DFT results

We ran time-dependent r2SCAN on Al5LiS8 (space group P-4, no. 81) and found that its main peak position of the TDDFT energy-loss function is 18.8 eV. When wurtzite BeS is calculated with time-dependent r2SCAN, the main peak position of the TDDFT energy-loss function is 21.2 eV. We ran time-dependent LDA on Re2WC2 (space group P6_3/mmc, no. 194) and found that its main peak position of the TDDFT energy-loss function is 29.2 eV. When Be2Si8C9 (space group P-4m2, no. 115) is calculated with time-dependent LDA, the main peak position of the TDDFT energy-loss function is 22.4 eV.